Compound, Symmetry, Case, Theory, Remark, Result
Ru, "P63/mmc, #194", "freestanding 1.76 nm thick membrane with (11-20) surface orientation, made, 13-layer slab", r2SCAN, "magnetic here, unlike the bulk, perhaps spuriously; functionals differ widely on its moments", largest local magnetic moment on any atom 0.98 Bohr magnetons; min. on-site moment μ_min (negative if antiparallel to μ_max) -0.03 Bohr magnetons; net total of the atom-resolved magnetic moments (26-atom cell) 3.70 Bohr magnetons
Rh, "Fm-3m, #225", "freestanding 1.32 nm thick membrane with (111) surface orientation, made, 6-layer slab", RPBE on rescaled r2SCAN geometries, functionals differ widely on its moments, largest local magnetic moment on any atom 0.00 Bohr magnetons